DFT results

Crystal & Space group & System & Theory & Lattice thermal conductivity along the a axis within a single 100 nm grain [W m⁻¹ K⁻¹] & b-axis lattice thermal conductivity of a single 100 nm grain [W m⁻¹ K⁻¹] & Lattice thermal conductivity along the c axis within a single 100 nm grain [W m⁻¹ K⁻¹] \\
\hline
MgMnSiO5 & #2 & at 300 kelvin & r²SCAN+U & 3.5 & 3.0 & 2.7 \\
Li3Y(BO3)2 & #14 & at 300 kelvin & DFT-r2SCAN & 3.0 & 2.3 & 2.5 \\
ScTaSi2O8 & I-4m2 & at 300 K & DFT-r2SCAN & 8.8 & 8.8 & 10 \\
Lu2TiO5 & Pnma & at 300 K & DFT-r2SCAN & 3.0 & 5.8 & 3.4 \\
BaP8 & P-1 & at 300 K & DFT-r2SCAN & 1.8 & 1.9 & 2.1 \\
RbCaBr3 & Pnma & at 300 K & r²SCAN+rVV10 & 0.65 & 0.66 & 0.56 \\
CsHoSiS4 & #19 & at 300 kelvin & r²SCAN+rVV10 & 0.85 & 1.3 & 0.39 \\
Sr3Te2S & P-3m1 & at 300 K & r²SCAN+rVV10 & 2.8 & 2.8 & 3.0 \\
CdGaSbSe & #160 & at 600 kelvin & r²SCAN+rVV10 & 2.5 & 2.5 & 1.9 \\
dolomite-type BaSn(BO3)2 & - & at 600 kelvin & DFT-r2SCAN & 2.2 & 2.2 & 1.0 \\
LiNdGeO4 & Pbcn & at 600 K & DFT-r2SCAN & 2.4 & 1.9 & 2.1 \\
BaFe(SO4)2 & P-1 & at 300 K & r²SCAN+U & 1.5 & 1.5 & 1.3 \\
FeAs4 & #12 & at 300 kelvin & DFT-r2SCAN & 14 & 16 & 11 \\
KGaPH & #156 & at 300 kelvin & DFT-r2SCAN & 4.2 & 4.2 & 2.5 \\
FeTiSbO6 & #102 & at 300 kelvin & r²SCAN+U & 8.6 & 8.6 & 8.3 \\
Ba2CaCr2O6 & I4/mmm & at 600 K & r²SCAN+U & 3.2 & 3.2 & 1.3 \\
Co3(C2O4)(SeO3)2 & C2/m & at 600 K & r²SCAN+U & 2.2 & 1.7 & 1.2 \\
Mn2SnS6 & #12 & at 600 kelvin & r²SCAN+rVV10 & 1.5 & 8.4 & 2.7 \\
MgGa2TeSe3 & #1 & at 300 kelvin & r²SCAN+rVV10 & 2.8 & 2.9 & 3.9 \\
MgBe2S3 & #9 & at 300 kelvin & DFT-r2SCAN & 11 & 10 & 11 \\
ZnScInS4 & Imma & at 300 K & DFT-r2SCAN & 3.1 & 2.5 & 2.4 \\
MnPdAsO6 & #15 & at 300 kelvin & r²SCAN+U & 12 & 9.3 & 4.8 \\
ordered In0.25Al0.75BO3 & #155 & at 600 kelvin & DFT-r2SCAN & 4.4 & 4.4 & 4.6 \\
Sr3GaN3 & #176 & at 600 kelvin & DFT-r2SCAN & 1.7 & 1.7 & 2.4 \\